{"formula": "Sc5N4", "sg": "R-3m", "xc": "vdW-DF3-opt1", "mean density of states in a window of roughly ±0.2 eV centred on EF [states/eV per atom]": 0.284}
{"formula": "Al5As3Se3", "sg": "Pmm2", "xc": "r2SCAN", "harmonic mean of the directional hole effective masses [m0]": 0.981}